DFT results

Calculations on ordered Mg₀.₅Zn₀.₅O (R3̄m) (temperature: 300, mass of: Zn, mass: 24.3) with Boltzmann equation in r²SCAN, with Zn's mass set to 24.3 yield a share of the lattice thermal conductivity that is tunnelling between modes at 300 K by the Boltzmann equation in r2SCAN, with one element's mass changed of 3.00 %, a share of the heat-carrying phonons' scattering that is by four-phonon collisions at 300 K by the Boltzmann equation in r2SCAN, with one element's mass changed of 14.0 %, a free path beyond which half of the heat is carried at 300 K by the Boltzmann equation in r2SCAN, with one element's mass changed of 15.1 nm, a lattice thermal conductivity along a at 300 K by the Boltzmann equation in r2SCAN, with one element's mass changed of 21.81 W/(m K), a lattice thermal conductivity along b at 300 K by the Boltzmann equation in r2SCAN, with one element's mass changed of 21.81 W/(m K) and a lattice thermal conductivity along c at 300 K by the Boltzmann equation in r2SCAN, with one element's mass changed of 19.48 W/(m K). Calculations on YZnGa (P63/mmc) with r²SCAN yield a shear modulus of 62 GPa and a Young's modulus of 147 GPa. With r²SCAN, we obtain for Na₂Se₅Sn₂ (Pbca) a bulk modulus of 20 GPa. With a photodiode's simulation (drift-diffusion, with HSE06's gap and carriers and r²SCAN's spectrum), we obtain for Ga₄GeSb₂Te (I4̄) (wavelength: 940, thickness: 600, diameter: 5, bias: 1.2, gap: HSE06, bands: hse06) a photodiode bandwidth of 110.09 GHz, a quantum efficiency at 940 nm of 87 %, a bandwidth-efficiency product of 95.77 GHz and a saturation current density of 42618.9 A/cm². Calculations on AgCl2 (P-1) with HSE06 yield a calculated band gap of 0.30 eV. Calculations on GaGdMgO₄ (Pnma) with r²SCAN (remark: the magnetic order is undecided) yield a largest atomic moment of 6.85 μB, a magnetisation of 0.00 T and a lead of parallel spins over the best other order of 0.0 meV per magnetic atom. With AMSET (on HSE06's bands), we obtain for silicon monoselenide (P2₁/c) (wavelength: 940, thickness: 600, diameter: 5, bias: 1.2, gap: HSE06, bands: hse06) a mobility of electrons in the photodiode of 57.0 cm²/(V s) and a mobility of holes in the photodiode of 30.1 cm²/(V s). Calculations on AsBaFZn (P4/nmm) with r²SCAN+rVV10 yield a largest acousto-optic figure of merit for longitudinal sound of 22.02 10⁻¹⁵ s³/kg, a largest Brillouin figure n⁷p²/ρv of 161 10⁻⁹ m² s/kg, a change of the mean refractive index with pressure of -1.01 10⁻³ per GPa and a largest stress-optic coefficient of 24.47 per TPa.